At the HSE03 level, O3-type CoNaO2 (uniaxial [1-100] strain of +0.5%) shows a calculated energy band gap of 3.70 eV.